* Mg4SSe2Te (space group Pmm2, No. 25): DFT-r2SCAN me* 0.26 m_0
* Sr2Ca2P2S (space group I4/mmm): GLLB-SC (remark: doubtful) me* 0.42 m_0
* SnPbS3 (space group C2/m, No. 12): DFT-r2SCAN me* 0.35 m_0
* SnRbAs (space group P3m1, No. 156): DFT-r2SCAN me* 0.12 m_0